α-Al2O3 (R-3c), Ge on Al's site next to Zr on Al's site, in its lowest form at each charge by DD-r²SCAN (remark: not checked against measurements) -> P_min (q = 0), lowest principal value of the elastic dipole tensor P_ij (P > 0 for expansion) 28.9 eV, intermediate eigenvalue of the elastic dipole tensor in charge state 0 (positive for lattice expansion) 37.0 eV, largest principal value of the elastic dipole tensor in charge state 0 (positive for lattice expansion) 37.0 eV